Calculated properties

HSE06 on r²SCAN geometries predicts that the pure-edge Lomer dislocation with b = a/2⟨110⟩ in GaSb (space group #216) (Burgers vector 1/2⟨110⟩, line along ⟨110⟩, glide plane (001), core structure: 5/7 ring, dipole array with cores 22 Å apart) (remark: this method missed its lab check; the cell has little or no gap, so it may not be converged; an electronic state is unsure; the crystal between the cell's cores is strongly sheared) has a highest occupied level relative to the bulk VBM, over both cores (bulk band gap 0.78 eV) of 0.16 eV and a LUMO energy above the bulk valence-band edge, both cores considered, with a bulk bandgap of 0.78 eV of 0.26 eV. DFT (r2SCAN) gives a Zn atom (bonded to 4 O; 3.67 Å from the defect) at an O vacancy (charge 0; the missing O was bonded to 2 In and 1 Zn; nearest metals Zn at 1.7 Å, In at 1.7 Å, In at 2.1 Å, In at 3.2 Å and In at 3.4 Å) in amorphous In-Zn oxide (In:Zn = 1:1) (remark: such values missed their lab check; a learned potential made the glass) a zinc-67 quadrupolar coupling C_Q of -23.2 MHz and a ηQ of 0.75. ωB97M-V//ωB97X-D3(BJ) predicts that gaseous FeH(CO)3 (name: tricarbonylhydridoiron) has a cation relaxation energy (E_relaxed − E_neutral geometry) of -0.44 eV. DFT (r2SCAN) predicts that grain-boundary Ti in fcc Cu (Σ19 symmetric tilt, (331) plane, [1-10] axis) (substituting on the most compressed Cu site, one solute atom per 1.11 nm²) (remark: this method missed its lab check) has a dopant or impurity segregation energy, bulk Cu substitutional site as zero (negative if trapped) of 0.12 eV.